First-principles data

oxygen vacancy with incorporated sulfur near the interface between amorphous Al₂O₃ and the amorphous In₃GaZn₂O₈ beneath it, 0.4 Å deep in a-Al₂O₃, measured from interface 1 by TASK (remark: one site in one model; shallow levels aren't counted; the passivant doesn't stay bonded at the defect; its depth differs with its charge) → lowest-formation-energy charge state with the Fermi level at the valence band edge of amorphous In₃GaZn₂O₈ 4 e, charge state of lowest formation energy at the conduction band minimum of amorphous In₃GaZn₂O₈ 0.00 e